OH-terminated α-cristobalite SiO2(101) with 4.9 single Si-OH groups per nm², band of the O-H stretch of hydrogen-bonded OH bonded to Si (one mode per cell) at the reacting site after the step O-MoCl4* + H2O → O-MoCl3(OH)* + HCl (earlier: MoCl5 binds at O-H and loses Cl as HCl), 1.6 nm² surface cell by r2SCAN+rVV10 (remark: such values missed their lab check in r2SCAN+rVV10; the product may have lower forms; rough for a hydrogen-bonded group) → anharmonic wavenumber (Morse estimate) 3440 cm-1
hydroxyl-terminated α-Al2O3(0001) (15.3 μ-OH/nm²), band of the O-H stretch of hydrogen-bonded OH bonded to two Al (one mode per cell) at the reacting site before the step O-H* + SiMe3(NMe2) → O-SiMe3* + HNMe2, 1.4 nm² surface cell by r2SCAN+rVV10 (remark: such values missed their lab check in r2SCAN+rVV10; rough for a hydrogen-bonded group) → anharmonic wavenumber (Morse estimate) 3376 cm-1
hydroxylated rutile SnO2(110), with 4.7 terminal OH and 4.7 bridging OH per nm², band of the O-H stretch of weakly hydrogen-bonded OH bonded to Sn (6 modes per cell), 1.3 nm² surface cell by r2SCAN+rVV10 (remark: such values missed their lab check in r2SCAN+rVV10; rough for a hydrogen-bonded group) → anharmonic wavenumber (Morse estimate) 3509 cm-1
β-Si3N4(0001) functionalized with NH2 at 6.0/nm² and NH at 6.0/nm², band of the N-H stretch of hydrogen-bonded NH bonded to two Si (mixed with the antisymmetric C-H stretch of CH2 bonded to C and Si; the lower in wavenumber of 2 such; 2 modes per cell) at the reacting site after the step N-H* + Si(nPr)Cl3 → N-Si(nPr)Cl2* + HCl, 1.5 nm² surface cell by r2SCAN+rVV10 (remark: such values missed their lab check in r2SCAN+rVV10; the product may have lower forms; rough for a hydrogen-bonded group) → anharmonic wavenumber (Morse estimate) 2861 cm-1
hydroxylated MgO(111), with 13.1 bridging OH per nm², band of the O-H stretch of weakly hydrogen-bonded OH bonded to Hf and three Mg (2 modes per cell) at the reacting site after the step O-H* + HfCl4 → O-HfCl3* + HCl, 0.9 nm² surface cell by r2SCAN+rVV10 (remark: such values missed their lab check in r2SCAN+rVV10; the product may have lower forms; rough for a hydrogen-bonded group) → anharmonic wavenumber (Morse estimate) 3487 cm-1
hydroxylated β-Ga2O3(010) slab carrying 5.8 bridging and 5.8 terminal OH groups per square nanometer, band of the O-H stretch of weakly hydrogen-bonded OH bonded to Ga (2 modes per cell), 1.4 nm² surface cell by r2SCAN+rVV10 (remark: such values missed their lab check in r2SCAN+rVV10; noisy force constants; rough for a hydrogen-bonded group) → anharmonic wavenumber (Morse estimate) 3535 cm-1
AlN(10-10), with one NH2 on each top Al and one H on each top N, band of the antisymmetric N-H stretch of weakly hydrogen-bonded NH2 bonded to Al and Mo (one mode per cell) at the reacting site after the step N-H* + MoO2Cl2 → N-MoO2Cl* + HCl, 0.9 nm² cell by r2SCAN+rVV10 (remark: the product may have lower forms; rough for a hydrogen-bonded group) → anharmonic wavenumber (Morse estimate) 3302 cm-1
hydroxylated m-HfO2(-111) surface (OH coverage: 2.3 nm⁻² terminal, 2.3 nm⁻² bridging), band of the O-H stretch of hydrogen-bonded OH bonded to two Hf (the higher in wavenumber of 2 such; one mode per cell) at the reacting site after the step O-H* + HfI4 → O-HfI3* + HI, 1.3 nm² surface cell by r2SCAN+rVV10 (remark: such values missed their lab check in r2SCAN+rVV10; the product may have lower forms; rough for a hydrogen-bonded group) → anharmonic wavenumber (Morse estimate) 3329 cm-1
GaN(0001) with 0.75 ML NH2 and 0.25 ML NH3 on the top-layer Ga atoms, band of the antisymmetric N-H stretch of weakly hydrogen-bonded NH2 bonded to Ga (the higher in wavenumber of 2 such; 3 modes per cell), 1.0 nm² surface cell by r2SCAN+rVV10 (remark: the slab has an unscreened polarization field; rough for a hydrogen-bonded group) → anharmonic wavenumber (Morse estimate) 3391 cm-1
amorphous Si2N2O surface terminated with 1.7 NH2, 3.4 OH and 3.4 NH groups per nm², band of the O-H stretch of hydrogen-bonded OH bonded to Si (mixed with the N-H stretch of hydrogen-bonded NH bonded to two Si; the lower in wavenumber of 2 such; one mode per cell), 1.2 nm² surface cell by r2SCAN+rVV10 (remark: such values missed their lab check in r2SCAN+rVV10; one small patch, and a learned potential made the glass; rough for a hydrogen-bonded group) → anharmonic wavenumber (Morse estimate) 3375 cm-1